Simulation summary

Task: estimate the r2SCAN result for Al on Si's site next to F on C's site in 4H-SiC (P63mc) (4H polytype, charge +2, on the C site with 4 Si at 1.89 Å and the Si site with 4 C at 1.89 to 1.90 Å).
Answer: Bader charge of Si (one atom 3.0 Å from the defect's centre) 2.67 e, Bader charge of C (one atom 3.1 Å from the defect's centre) -2.73 e, Bader charge of C (one atom 3.2 Å from the defect's centre) -2.73 e, Bader charge of C (mean over 2 atoms 3.3 Å from the defect's centre) -2.72 e, Bader charge of C (one atom 3.4 Å from the defect's centre) -2.74 e and Bader charge of Si (mean over 2 atoms 3.6 Å from the defect's centre) 2.75 e

Task: estimate the r²SCAN on r²SCAN+rVV10 geometries result for a Si atom (bonded to N and 3 C) of intact adsorbed trimethyl(pyrrolidino)silane on bare W(110) surface (surface coverage 0.88 nm⁻²) (remark: the hole is probably overscreened in this small cell).
Answer: Bader charge of Si (with the core hole, counting its charge) 2.04 e and adsorbate's gain of Bader electrons with the core hole (which overstates the charge transfer) 0.40

Q: What does r²SCAN on r²SCAN+rVV10 geometries give for a surface Si atom (bonded to 3 Si, and to Si of the adsorbate; 1.6 Å below the adsorbate-free surface's top heavy atom) beside reacted SiF2 (turned into F2HOSi (with OH from the slab, on Si)) on OH/H-terminated Si(100)-(2×1) (one of each per dimer, all OH on the same side of the dimer row) (surface coverage 0.85 nm⁻²) (remark: the surface is metastable, as it has a lower form; other products may be lower)?
A: The Bader charge of Si (ground state) is 0.03 e and the Bader charge of Si (with the core hole, counting its charge) is -1.55 e.

Task: estimate the r2SCAN result for a Si atom (bonded to 3 O at 1.65 to 1.70 Å and 2 W at 2.61 to 3.08 Å; 1.1 Å from the defect's centre; 2.4 Å into the amorphous SiO2 from the electrode's outer plane) at an O vacancy (1.7 Å into the amorphous SiO2 from the electrode's outer plane) in a stack of amorphous SiO2 sandwiched between W(110) electrodes with 1.8 additional O atoms/nm² (remark: one small model of the interface; the stack has a lower, rebuilt form).
Answer: Bader charge of Si (ground state) 2.17 e and gain of electrons on the atom with a core hole (in the bands within about 1 eV of the Fermi level) 0.03

Task: estimate the r2SCAN result for Mg_Si–Cu_i in low quartz (SiO2) (in the q = -1 charge state).
Answer: Bader charge of Si (one atom 4.2 Å from the defect's centre) 3.26 e

Task: estimate the r²SCAN on r²SCAN+rVV10 geometries result for a surface Si atom (bonded to Si and 4 Ti, and to In of the adsorbate; level with the adsorbate-free surface's top heavy atom) beside reacted InCl3 (split into In (on Si) and 3 × Cl (on Ti)) on bare C54-TiSi2(001) (coverage 0.64 per nm²) (remark: the thin slab distorts; the surface is metastable, as it has a lower form; other products may be lower).
Answer: Bader charge of Si (ground state) -0.64 e and Bader charge of Si (with the core hole, counting its charge) -1.09 e

Q: What does r²SCAN on r²SCAN+rVV10 geometries give for a Si atom (bonded to O and 3 C) of intact adsorbed SiMe3(OMe) on distorted cubic TaN(100) without adsorbates (surface coverage 0.65 nm⁻²) (remark: the thin slab distorts; the surface is metastable, as it has a lower form; at best metastable, as a reacted form is lower)?
A: The Bader charge of Si (ground state) is 2.89 e.

Task: estimate the r²SCAN on r²SCAN+rVV10 geometries result for a surface Si atom (bonded to 4 Co and 2 Si, and to Nb of the adsorbate; 1.6 Å below the adsorbate-free surface's top heavy atom) beside reacted NbCl5 (split into Cl3Nb (on Co and Si) and 2 × Cl (on Si)) on Si-terminated bare CoSi2(111) surface (outermost trilayer Si-Co-Si) (surface coverage 0.91 nm⁻²) (remark: other products may be lower).
Answer: Bader charge of Si (ground state) 0.64 e and Bader charge of Si (with the core hole, counting its charge) -0.43 e

Q: What does r2SCAN give for Hf on Si's site next to Hf on Si's site in beta-Si3N4 (P63/m) (charge -2)?
A: The Bader charge of Si (one atom 4.0 Å from the defect's centre) is 3.08 e, the Bader charge of Si (one atom 4.1 Å from the defect's centre) is 3.08 e and the Bader charge of N (one atom 4.2 Å from the defect's centre) is -2.31 e.

Task: estimate the r²SCAN on r²SCAN+rVV10 geometries result for a Si atom (in ClH2Si; bonded to 2 H and Cl, and to As of the surface) of reacted SiH2Cl2 (split into ClH2Si (on As) and Cl (on Ga)) on bare In0.5Ga0.5As (110) substrate (surface coverage 0.69 nm⁻²) (remark: the alloy is an ordered stand-in; other products may be lower).
Answer: Bader charge of Si (ground state) 2.34 e, Bader charge of Si (with the core hole, counting its charge) 1.24 e and adsorbate's gain of Bader electrons with the core hole (which overstates the charge transfer) 0.94

Task: estimate the r2SCAN result for P_Si–P_Si in sinoite (Si2N2O) (in the q = -2 charge state).
Answer: Bader charge of Si (one atom 2.9 Å from the defect's centre) 3.10 e, Bader charge of Si (one atom 3.2 Å from the defect's centre) 3.11 e, Bader charge of N (one atom 3.2 Å from the defect's centre) -2.24 e, Bader charge of Si (one atom 3.3 Å from the defect's centre) 3.11 e, Bader charge of Si (one atom 3.4 Å from the defect's centre) 3.11 e and Bader charge of O (one atom 3.5 Å from the defect's centre) -1.62 e

Q: What does r²SCAN on r²SCAN+rVV10 geometries give for a Si atom (in C4H12NSi; bonded to N and 2 C, and to O of the surface) of reacted SiMe3(NMe2) (split into C4H12NSi (on Al and O) and CH3 (on Al)) on bare amorphous Al2O3 (coverage 0.90 per nm²) (remark: one small patch, and a learned potential made the glass; other products may be lower)?
A: The Bader charge of Si (ground state) is 2.94 e, the Bader charge of Si (with the core hole, counting its charge) is 2.43 e and the adsorbate's gain of Bader electrons with the core hole (which overstates the charge transfer) is 0.23.